Within TASK, an O vacancy with 2 N in place of 2 O beside it near the interface of amorphous HfO2 on amorphous In2O3 (5.4 Å into the a-HfO2 from interface 1) (remark: one site in one model; one charge is only metastable; involves a charge at which two N have bonded as N2 or its anion; the defect moves or rebonds away from this site; includes a wider rearrangement of the stack; an unsure charge correction; the same calculation in HSE06 missed its lab check) is found to have a +6/+5 CTL referenced to the VBM of amorphous In2O3 of 2.17 eV.